{"compound": "free monolayer of h-BN", "system": "one impact of a neutral 35 eV Ar atom, incident along the normal, aimed at a point 0.1 Å from the middle of the widest gap between the top atoms, on a line that passes 1.35 Å from N at the top and 1.38 Å from B at the top, slab at 0 K, at the moment of the greatest force on the projectile", "method": "r2SCAN molecular dynamics", "remark": "one trajectory, not a mean", "force on the incident particle [eV/Å]": 27.3, "internuclear distance between the projectile and the closest B atom [Å]": 1.81, "depth of the impinging particle referenced to the topmost atom of the host (positive downwards) [Å]": -1.03, "projectile kinetic energy [eV]": 15.55}
{"compound": "α-cristobalite SiO2(101) with 4.9 Si-H per nm²", "system": "one impact of a neutral 25 eV Ar atom, incident along the normal, on a line that passes 0.66 Å from H 0.8 Å above the top and 1.16 Å from Si 0.5 Å below the top, slab at 0 K, at the moment of the greatest force on the projectile", "method": "r2SCAN molecular dynamics", "remark": "one trajectory, not a mean", "force on the incident particle [eV/Å]": 17.4, "internuclear distance between the projectile and the closest O atom [Å]": 1.86, "depth of the impinging particle referenced to the topmost atom of the host (positive downwards) [Å]": 0.03}
{"compound": "Si(111) fully capped with H on top Si sites, 5.2 nm⁻² of which have been exchanged for F", "system": "one impact of a neutral 25 eV Ar atom, incident along the normal, aimed at a point 0.1 Å from the highest Si atom, on a line that passes 0.10 Å from H 1.5 Å above the top and 0.10 Å from Si at the top, slab at 0 K, at the moment of the greatest force on the projectile", "method": "r2SCAN molecular dynamics", "remark": "one trajectory, not a mean", "force on the incident particle [eV/Å]": 17.7, "internuclear distance between the projectile and the closest H atom [Å]": 1.26, "depth of the impinging particle referenced to the topmost atom of the host (positive downwards) [Å]": -2.21, "projectile kinetic energy [eV]": 15.16}
{"compound": "clean TiN(100) surface", "system": "one impact of a neutral 25 eV F atom, incident along the normal, on a line that passes 1.08 Å from N at the top and 1.12 Å from Ti 0.2 Å below the top, slab at 0 K, at the moment of the greatest force on the projectile", "method": "r2SCAN molecular dynamics", "remark": "one trajectory, not a mean", "force on the incident particle [eV/Å]": 45.1, "internuclear distance between the projectile and the closest Ti atom [Å]": 1.30, "depth of the impinging particle referenced to the topmost atom of the host (positive downwards) [Å]": -0.49, "projectile kinetic energy [eV]": 9.42}
{"compound": "AlN(0001) terminated by NH2 on 75 % and NH3 on 25 % of the top-layer Al atoms", "system": "one impact of a neutral 25 eV Ar atom, incident along the normal, aimed at a point 0.1 Å from the highest Al atom, on a line that passes 0.75 Å from H 0.6 Å above the top and 0.90 Å from H 0.5 Å above the top, slab at 0 K, at the moment of the greatest force on the projectile", "method": "r2SCAN molecular dynamics", "remark": "one trajectory, not a mean", "force on the incident particle [eV/Å]": 21.5, "internuclear distance between the projectile and the closest N atom [Å]": 1.76, "depth of the impinging particle referenced to the topmost atom of the host (positive downwards) [Å]": -1.47}
{"compound": "rearranged form of amorphous Si3N4 with NH2 and NH", "system": "one impact of a neutral 25 eV He atom, incident along the normal, aimed at a point 0.1 Å from the highest Si atom, on a line that passes 0.60 Å from H 0.7 Å above the top and 0.66 Å from N at the top, slab at 0 K, at the moment of the greatest force on the projectile", "method": "r2SCAN molecular dynamics", "remark": "one trajectory, not a mean; a learned potential made the glass", "force on the incident particle [eV/Å]": 32.5, "internuclear distance between the projectile and the closest H atom [Å]": 0.98, "depth of the impinging particle referenced to the topmost atom of the host (positive downwards) [Å]": -0.76, "projectile kinetic energy [eV]": 10.85}
{"compound": "WS2 monolayer", "system": "one impact of a neutral 25 eV Ar atom, incident along the normal, on a line that passes 1.08 Å from S at the top and 1.12 Å from W 1.6 Å below the top, slab at 0 K, at the moment of the greatest force on the projectile", "method": "r2SCAN molecular dynamics", "remark": "one trajectory, not a mean", "force on the incident particle [eV/Å]": 19.9, "internuclear distance between the projectile and the closest S atom [Å]": 1.76, "depth of the impinging particle referenced to the topmost atom of the host (positive downwards) [Å]": -1.00, "projectile kinetic energy [eV]": 11.52}